DFT results

With r2SCAN, we obtain for BaRh12B6 (R-3m) a zz component of the Ba electric-field-gradient tensor in its principal axis system of 2.17 ×10²¹ V/m², an asymmetry parameter of the electric field gradient at Ba of 0.00, a Ba quadrupolar coupling magnitude of 12.4 MHz, a highest Ba NQR frequency of 6.20 MHz, a zz component of the B electric-field-gradient tensor in its principal axis system of 0.54 ×10²¹ V/m² and an asymmetry parameter of the electric field gradient at B of 0.67.

With r2SCAN, we obtain for SrMgBe2F8 (C2/m) an E_form of -3.8 eV per atom.

Calculations on CaLa2Pd9 (P4/mmm) with r2SCAN yield an imaginary part of the interband dielectric function at 0.5 eV of 6.4, an imaginary part of the interband dielectric function at 0.75 eV of 2.7, an imaginary part of the interband dielectric function at 1 eV of 2.1, an imaginary part of the interband dielectric function at 1.25 eV of 3.1, an imaginary part of the interband dielectric function at 1.5 eV of 8.8 and an imaginary part of the interband dielectric function at 2 eV of 19.

Calculations on Tl2Co(SeO4)2·6H2O (P21/c) with r²SCAN+U yield a magnetisation μ_0M of 0.098 T.